We ran transition-state theory on rev-vdW-DF2//r2SCAN+rVV10 on the reaction MoO2(acac)2 → C10H13MoO6* + H* (by C-H scission; MoO2(acac)2 = bis(acetylacetonato)dioxomolybdenum) at a full inhibitor layer of aniline (bound by aniline → C6H6N* + ½ H2; 2.7 per nm²), less one molecule per cell, on bare W(110) (1.48 nm² cell, gas at 10 Pa) (remark: not checked against measurements; with estimated vibrations) and found that its E$_{a}$(from adsorbed state, 250 °C) in the Arrhenius rate law is 0.91 eV, its log10 of the forward rate constant from the adsorbed state (s⁻¹) at 250 °C is 4.3, its log10(k$_{rev}$/s⁻¹) at 250 °C is 6.6 and its base-10 logarithm of the reactive sticking coefficient, 250 °C is 0.0.

We ran transition-state theory on rev-vdW-DF2//r2SCAN+rVV10 on the reaction Ru(dmbd)(CO)2* + H2 → Ru(dmbd)(CO)2(H2) (which leaves the surface) on amorphous HfO2 with 6.7 OH per nm², carrying the product of Ru(dmbd)(CO)3 → Ru(dmbd)(CO)2* + CO (1.19 nm² cell, gas at 10 Pa) (remark: not checked against measurements; one patch of a glass that a learned potential made; the precursor's own reaction is doubtful) and found that its E$_{a}$(from adsorbed state, 250 °C) in the Arrhenius rate law is 0.64 eV, its log10 of the forward rate constant from the adsorbed state (s⁻¹) at 250 °C is 6.7, its log10(k$_{rev}$/s⁻¹) at 250 °C is 8.7, its Arrhenius activation energy for desorption of the gaseous product at 250 °C is 0.54 eV, its log10 of the first-order rate constant for desorption of the gaseous product in s⁻¹ at 250 °C is 12.6 and its base-10 logarithm of the reactive sticking coefficient, 250 °C is -6.9.

We ran transition-state theory on r2SCAN+rVV10 on the reaction Rh(acac)3 → Rh(acac)2* + acac* (Rh(acac)3 = tris(acetylacetonato)rhodium) on clean (100)-oriented TiN surface (surface cell area 1.78 nm², p = 10 Pa) (remark: this method missed its lab check on sticking probabilities; a higher saddle may lie on the way; crowded by its periodic images; the adsorbed molecule has a nearly broken bond) and found that its E$_{a}$(from adsorbed state, 250 °C) in the Arrhenius rate law is 0.77 eV, its log10 of the first-order pre-exponential factor for reaction of the adsorbed species in s⁻¹ at 250 °C is 11.7, its log10 of the forward rate constant from the adsorbed state (s⁻¹) at 250 °C is 4.3 and its log10 of the site-normalised forward rate (s⁻¹) at 250 °C, reverse step neglected is 3.8.

When the reaction [C6H5N]H* + Hf(NMe2)4 → [C6H5N]Hf(NMe2)3* + HNMe2 (Hf(NMe2)4 = tetrakis(dimethylamido)hafnium) at a full inhibitor layer of aniline (bound by aniline → C6H6N* + ½ H2; 3.3 per nm²) on bare Ru(10-10) (0.92 nm² cell, gas at 10 Pa) is calculated with transition-state theory on r2SCAN+rVV10 (remark: not checked against measurements; crowded by its periodic images; r2SCAN+rVV10's magnetism here may be an artefact; with estimated vibrations), the E$_{a}$(from adsorbed state, 250 °C) in the Arrhenius rate law is 1.44 eV, the log10 of the first-order pre-exponential factor for reaction of the adsorbed species in s⁻¹ at 250 °C is 8.4 and the log10 of the forward rate constant from the adsorbed state (s⁻¹) at 250 °C is -5.5.